First-principles data

Formula & Symmetry & Method & Result \\
\hline
MnAu6Al & I4/mmm & r²SCAN & electric field gradient Vzz at Mn 0.50 ×10²¹ V/m²; EFG asymmetry (Mn) 0.00; absolute value of the nuclear quadrupole coupling constant of manganese 4.00 MHz; frequency of the uppermost Mn NQR line 1.20 MHz; electric field gradient Vzz at Al 0.44 ×10²¹ V/m²; EFG asymmetry (Al) 0.00 \\
MnSbO2At & P2_1/m, No. 11 & r²SCAN+rVV10 & electric field gradient Vzz at Mn 3.15 ×10²¹ V/m²; EFG asymmetry (Mn) 0.40; absolute value of the nuclear quadrupole coupling constant of manganese 25.1 MHz; frequency of the uppermost Mn NQR line 7.32 MHz; electric field gradient Vzz at Sb -25.8 ×10²¹ V/m²; EFG asymmetry (Sb) 0.53 \\